Computed values

Within r2SCAN+D3(BJ), GaScGe2O7 [C2, #5] is found to have a ⟨ε_∞⟩ of 3.624 and a polarization-averaged long-wavelength refractive index of 1.904.
NaYO2 (sodium yttrium oxide) [P6_3/mmc, #194] (+2% strain along the [11-20] axis, no transverse cell relaxation) was studied in r2SCAN, where its low-frequency dielectric constant equals 15.1.